{"formula": "thermal ALD of Cu on Cu(111) from Cu(P(CH3)3)(acac), then H2O", "case": "doses: 10 Pa for 2 s then 100 Pa for 10 s, with 5 s purges, acac: acetylacetonate", "xc": "a mean-field microkinetic model on r2SCAN+rVV10//rev-vdW-DF2 (worse than guessing on published processes)", "remark": "this model missed its lab check; the model has no sink for the precursor's carbon, so any that stays limits growth; saturation is unsure, as dense layers rebuild the surface; no growth of Cu, with solid C favoured; that may be false, as this functional puts deposition too far uphill; a gap in growth may be false, as a full layer can jam in the model", "net Cu deposition per ALD cycle at 300 °C [atoms/nm²]": 0.00}